Computed values

compound, space group, system, theory, remark, result, expt.
AuGaTe₂, #156, "(11-20)-oriented surface, 4.4 Å thick", LDA, -, γ_surf 0.22 J m-2, -
GeSnSi2O8, Pmmm, -, rigid-ion Morse (force field), -, compression modulus 278 GPa, -
Cu₂GaAlSe₄, #82, "neutral Ga-site vacancy (V(Ga)), 40 atoms per supercell, pure elements as reference", PET-MAD-S 1.6 (machine-learned potential), -, formation enthalpy 2.52 eV, -
beta-Ge₃N₄, #176, -, PBE, doubtful: it includes the strain energy of another functional's geometry, formation energy 0.08 eV atom⁻¹, Ge3N4 (phase not stated): formation enthalpy -65.3 kJ/mol (298 K)